Calculations on Ta_Nb in NbN (niobium(III) nitride) [No. 38] (12.5% Ta-doped, under -1.2% (10-10) epitaxial strain) with WC yield a DOS near E_F (about ±0.4 eV) of 0.127 states/eV per atom.
With r2SCAN meta-GGA, we obtain for neutral H_i in HfTe2 (hafnium(IV) telluride) [No. 164] (27-site supercell) a DOS near E_F (about ±0.4 eV) of 0.213 states/eV per atom.